First-principles data

the study of adsorption in HSE06+D4 (starting from r²SCAN+rVV10's structures) run on La2O2Se (space group P-3m1), (01-11) surface finished: CO adsorption energy (HSE06+D4) = -0.38 eV
the study of adsorption in HSE06+D4 (starting from r²SCAN+rVV10's structures) run on orthorhombic Cu3Br2Cl (space group Imm2), (010) facet finished: CO adsorption energy (HSE06+D4) = -0.80 eV